pristine Cu2O(111), Cl atom (in Cl2HSi; bonded to Si, and to Cu of the surface) of reacted SiHCl3 (split into Cl2HSi (on Cu and O) and Cl (on Cu)), coverage 0.81 per nm² | r2SCAN+rVV10 (remark: another termination may be more stable; the surface is metastable, as it has a lower form; includes a rearrangement of the slab; other products may be lower) | bond length Cl-Si 2.14 Å | bond length Cl-Cu (to the surface) 2.24 Å | height above the adsorbate-free surface's top heavy atom 1.5 Å